formula & case & method & remark & total ionization cross section at an incident electron energy of 10 eV [Å²] & total ionization cross section at an incident electron energy of 12 eV [Å²] & total ionization cross section at an incident electron energy of 15 eV [Å²] & total ionization cross section at an incident electron energy of 20 eV [Å²] & total ionization cross section at an incident electron energy of 30 eV [Å²] & total ionization cross section at an incident electron energy of 50 eV [Å²] \\
\hline
gaseous In(OMe)3 & name: trimethoxoindium & binary-encounter-Bethe (BEB) theory on Hartree-Fock orbitals with an ωB97M-V threshold & not checked against measurements & 0.0205 & 0.791 & 2.24 & 5.42 & 10.6 & 15.6 \\
gaseous MoOBr & name: bromooxomolybdenum & binary-encounter-Bethe (BEB) theory on Hartree-Fock orbitals with an ωB97M-V threshold & not checked against measurements; Hartree-Fock's electronic state may differ from DFT's & 0.164 & 0.526 & 1.86 & 4.14 & 6.99 & 9.12 \\
gaseous AsH2(NH2) & name: aminoarsine & binary-encounter-Bethe (BEB) theory on Hartree-Fock orbitals with an ωB97M-V threshold & not checked against measurements & 0.0189 & 0.509 & 1.44 & 3.12 & 5.36 & 6.99 \\
gaseous Ni(OAc) & name: (acetato)nickel & binary-encounter-Bethe (BEB) theory on Hartree-Fock orbitals with an ωB97M-V threshold & not checked against measurements; Hartree-Fock's electronic state may differ from DFT's & 0.0487 & 0.180 & 0.867 & 2.62 & 5.63 & 8.68 \\
gaseous SnH2 & name: tin dihydride & binary-encounter-Bethe (BEB) theory on Hartree-Fock orbitals with an ωB97M-V threshold & not checked against measurements & 0.329 & 1.05 & 2.22 & 3.70 & 5.24 & 5.79 \\
gaseous HfF2Cl & name: chlorodifluorohafnium & binary-encounter-Bethe (BEB) theory on Hartree-Fock orbitals with an ωB97M-V threshold & not checked against measurements; Hartree-Fock's electronic state may differ from DFT's & 0.219 & 0.453 & 1.09 & 2.70 & 5.32 & 7.61 \\
gaseous AsHBr & name: bromohydridoarsenic & binary-encounter-Bethe (BEB) theory on Hartree-Fock orbitals with an ωB97M-V threshold & not checked against measurements & 0.151 & 0.647 & 2.14 & 4.36 & 6.89 & 8.43 \\
gaseous InFI & name: fluoroiodoindium & binary-encounter-Bethe (BEB) theory on Hartree-Fock orbitals with an ωB97M-V threshold & not checked against measurements & 0.130 & 0.876 & 2.39 & 4.59 & 7.18 & 9.23 \\
gaseous Sc(SiH3)3 & name: tris(silyl)scandium & binary-encounter-Bethe (BEB) theory on Hartree-Fock orbitals with an ωB97M-V threshold & not checked against measurements; Hartree-Fock's electronic state may differ from DFT's & 0.666 & 1.84 & 4.88 & 9.57 & 15.3 & 18.3 \\
gaseous AlCl2(NHMe) & name: dichloro(methylamido)aluminium & binary-encounter-Bethe (BEB) theory on Hartree-Fock orbitals with an ωB97M-V threshold & not checked against measurements & 0.0625 & 0.337 & 1.58 & 4.80 & 9.26 & 12.9 \\
gaseous RhBr(CO) & name: bromo(carbonyl)rhodium & binary-encounter-Bethe (BEB) theory on Hartree-Fock orbitals with an ωB97M-V threshold & not checked against measurements; Hartree-Fock's electronic state may differ from DFT's & 0.327 & 1.27 & 2.92 & 5.41 & 8.82 & 11.4 \\
gaseous SeMe(NCO) & name: (isocyanato)(methyl)selenium & binary-encounter-Bethe (BEB) theory on Hartree-Fock orbitals with an ωB97M-V threshold & not checked against measurements & 0.288 & 0.742 & 1.69 & 3.70 & 7.03 & 9.94 \\
gaseous Sc(OMe)3 & name: trimethoxoscandium & binary-encounter-Bethe (BEB) theory on Hartree-Fock orbitals with an ωB97M-V threshold & not checked against measurements; Hartree-Fock's electronic state may differ from DFT's & 0.0540 & 0.427 & 1.82 & 5.00 & 10.1 & 14.8 \\
gaseous ReO2 & name: rhenium dioxide & binary-encounter-Bethe (BEB) theory on Hartree-Fock orbitals with an ωB97M-V threshold & not checked against measurements; Hartree-Fock's electronic state may differ from DFT's & 0.00316 & 0.153 & 0.583 & 1.94 & 4.08 & 6.01 \\
gaseous RuCl2Br2 & name: dibromodichlororuthenium & binary-encounter-Bethe (BEB) theory on Hartree-Fock orbitals with an ωB97M-V threshold & not checked against measurements; Hartree-Fock's electronic state may differ from DFT's & 0.0662 & 0.430 & 2.28 & 6.55 & 12.1 & 16.5 \\
gaseous SnMe(CF3) & name: methyl(trifluoromethyl)tin & binary-encounter-Bethe (BEB) theory on Hartree-Fock orbitals with an ωB97M-V threshold & not checked against measurements & 0.235 & 0.737 & 1.55 & 3.38 & 6.67 & 9.69 \\
gaseous AlMe3(OMe2) & name: (dimethyl ether)trimethylaluminium & binary-encounter-Bethe (BEB) theory on Hartree-Fock orbitals with an ωB97M-V threshold & not checked against measurements & 0.407 & 1.17 & 2.94 & 7.26 & 13.6 & 18.7 \\
gaseous AlF2 & name: aluminium difluoride & binary-encounter-Bethe (BEB) theory on Hartree-Fock orbitals with an ωB97M-V threshold & not checked against measurements & 0.0574 & 0.272 & 0.547 & 1.13 & 2.49 & 3.75 \\
gaseous PHCl & name: chlorohydridophosphorus & binary-encounter-Bethe (BEB) theory on Hartree-Fock orbitals with an ωB97M-V threshold & not checked against measurements & 0.101 & 0.423 & 1.30 & 3.10 & 5.37 & 6.96 \\
gaseous NiBr(NH2) & name: amidobromonickel & binary-encounter-Bethe (BEB) theory on Hartree-Fock orbitals with an ωB97M-V threshold & not checked against measurements; its ionization threshold is unsure; Hartree-Fock's electronic state may differ from DFT's & 0.0211 & 0.478 & 1.88 & 3.98 & 6.69 & 8.87 \\
gaseous MnI(CO)5 & name: pentacarbonyliodomanganese & binary-encounter-Bethe (BEB) theory on Hartree-Fock orbitals with an ωB97M-V threshold & not checked against measurements; its ionization threshold is unsure; Hartree-Fock's electronic state may differ from DFT's & 0.795 & 2.07 & 3.95 & 6.80 & 12.7 & 18.2 \\
gaseous tBu-dad & name: 1,4-di-tert-butyl-1,4-diazabutadiene & binary-encounter-Bethe (BEB) theory on Hartree-Fock orbitals with an ωB97M-V threshold & not checked against measurements & 0.124 & 0.608 & 2.53 & 8.43 & 17.8 & 26.0 \\
gaseous Sb(vinyl)3 & name: trivinylantimony & binary-encounter-Bethe (BEB) theory on Hartree-Fock orbitals with an ωB97M-V threshold & not checked against measurements & 0.417 & 1.70 & 4.13 & 8.22 & 14.1 & 18.5 \\
gaseous InCl2(dmp) & name: dichloro(3-dimethylaminopropyl)indium & binary-encounter-Bethe (BEB) theory on Hartree-Fock orbitals with an ωB97M-V threshold & not checked against measurements & 0.0972 & 0.573 & 2.95 & 8.14 & 15.8 & 22.6 \\
gaseous Mg(OH)(OEt) & name: ethoxo(hydroxo)magnesium & binary-encounter-Bethe (BEB) theory on Hartree-Fock orbitals with an ωB97M-V threshold & not checked against measurements & 0.107 & 0.565 & 1.66 & 4.08 & 7.69 & 10.8 \\
gaseous Hf(OMe)4(NCMe) & name: (acetonitrile)tetramethoxohafnium & binary-encounter-Bethe (BEB) theory on Hartree-Fock orbitals with an ωB97M-V threshold & not checked against measurements; Hartree-Fock's electronic state may differ from DFT's & 0.230 & 1.01 & 3.15 & 8.43 & 17.2 & 25.2 \\
gaseous SiPhCl3 & name: trichloro(phenyl)silane & binary-encounter-Bethe (BEB) theory on Hartree-Fock orbitals with an ωB97M-V threshold & not checked against measurements & 0.105 & 0.744 & 2.78 & 7.86 & 15.4 & 21.8 \\
gaseous LaCl2(NHMe) & name: dichloro(methylamido)lanthanum & binary-encounter-Bethe (BEB) theory on Hartree-Fock orbitals with an ωB97M-V threshold & not checked against measurements; Hartree-Fock's electronic state may differ from DFT's & 0.175 & 0.635 & 3.00 & 6.88 & 11.8 & 15.9 \\
gaseous 1-C4H8 & name: 1-butene & binary-encounter-Bethe (BEB) theory on Hartree-Fock orbitals with an ωB97M-V threshold & not checked against measurements & 0.0511 & 0.374 & 1.17 & 3.30 & 6.70 & 9.58 \\
gaseous SiMeBr2 & name: dibromo(methyl)silicon & binary-encounter-Bethe (BEB) theory on Hartree-Fock orbitals with an ωB97M-V threshold & not checked against measurements & 0.275 & 0.740 & 2.68 & 6.13 & 10.5 & 13.5 \\
gaseous TeHF & name: fluorohydridotellurium & binary-encounter-Bethe (BEB) theory on Hartree-Fock orbitals with an ωB97M-V threshold & not checked against measurements & 0.188 & 0.662 & 1.45 & 2.70 & 4.44 & 5.71 \\
gaseous In(CF3) & name: (trifluoromethyl)indium & binary-encounter-Bethe (BEB) theory on Hartree-Fock orbitals with an ωB97M-V threshold & not checked against measurements & 0.228 & 0.596 & 1.16 & 2.20 & 4.38 & 6.92 \\